First-principles data

- NbCo$_{3}$ (space group I4/mmm): PET-OMat-S (machine-learned potential) minimum optical phonon frequency ω$_{min}$ at the Γ point (imaginary modes negative) 164.9 cm-1
- Co$_{2}$Ru$_{2}$NiAg (space group Amm2): SevenNet-0 (machine-learned potential) minimum optical phonon frequency ω$_{min}$ at the Γ point (imaginary modes negative) 84.72 cm-1
- HgAlGaSe2Te2 (space group C2): MACE-MPA-0+D3(BJ) (machine-learned potential) minimum optical phonon frequency ω$_{min}$ at the Γ point (imaginary modes negative) 40.09 cm-1
- TaCrSi$_{3}$C$_{5}$ (space group P3m1): PET-OMat-S (machine-learned potential) minimum optical phonon frequency ω$_{min}$ at the Γ point (imaginary modes negative) 64.17 cm-1
- Ru$_{3}$Pd$_{3}$Al$_{5}$Ge (space group Cmm2): PET-OMAD-S (machine-learned potential) minimum optical phonon frequency ω$_{min}$ at the Γ point (imaginary modes negative) 78.61 cm-1
- ordered In$_{0.5}$Al$_{0.5}$S (space group Cm): PET-OMAD-S (machine-learned potential) minimum optical phonon frequency ω$_{min}$ at the Γ point (imaginary modes negative) 26.89 cm-1
- ScTiNi$_{4}$Al$_{2}$ (space group P-6m2): hybrid DFT (HSE06) minimum optical phonon frequency ω$_{min}$ at the Γ point (imaginary modes negative) 102.3 cm-1
- Zr$_{2}$CrMnCo$_{2}$ (space group Cmcm): DFT (r2SCAN) (remark: doubtful: it relaxed to a cell whose proportions differ from the given one's by over 8%) minimum optical phonon frequency ω$_{min}$ at the Γ point (imaginary modes negative) 73.20 cm-1
- GaVSe$_{4}$ (space group Pnc2): DFT-PBEsol minimum optical phonon frequency ω$_{min}$ at the Γ point (imaginary modes negative) 46.16 cm-1
- Y$_{2}$Pt$_{6}$B (space group Fm-3m): hybrid DFT (HSE06) minimum optical phonon frequency ω$_{min}$ at the Γ point (imaginary modes negative) 73.63 cm-1
- GaAl$_{7}$N$_{2}$As$_{6}$ (space group Pm): PET-OMAD-S (machine-learned potential) minimum optical phonon frequency ω$_{min}$ at the Γ point (imaginary modes negative) 27.60 cm-1
- CdZnGeO$_{4}$ (space group P2/m): MACE-MPA-0 (machine-learned potential) minimum optical phonon frequency ω$_{min}$ at the Γ point (imaginary modes negative) 72.11 cm-1